DFT results

Compound; Case; Theory; Remark; Transition-state level, with the zero of energy at the separated reactants [eV]; Reaction barrier from the adsorbed state [eV]; Transition-state destabilization by the inhibitor (positive if raised), inhibited minus uninhibited surface at their respective best sites [eV]; ΔE_rxn (separated reactants → adsorbed products) [eV]; Overall energy change of reaction from isolated reactants to isolated products [eV]
amorphous SiO2 with 4.1 OH per nm²; "reaction O-H* + HfCp2Cl2 → O-Hf(C5H5)Cl2* + CpH (HfCp2Cl2 = dichlorobis(cyclopentadienyl)hafnium) at a full inhibitor layer of acetic acid (bound by AcOH + OH* → C2H3O2* + H2O; 3.4 per nm²), less one molecule per cell,, 1.45 nm² cell"; ωB97M-V//r²SCAN+rVV10; "not checked against measurements; one patch of a glass that a learned potential made; the slab has a lower form"; 0.89; 1.96; 0.71; -0.59; -0.09